DFT results

crystal  method  net magnetic moment μ [μB per atom]
m-lanthanum orthoniobate  HSEsol  0.00